Computed values

| formula | symmetry | method | mean bond length at the Cr site for 10-fold coordination [Å] |
|---|---|---|---|
| Zr8Cr2FePt | C222 | GGA-PBEsol | 2.754 |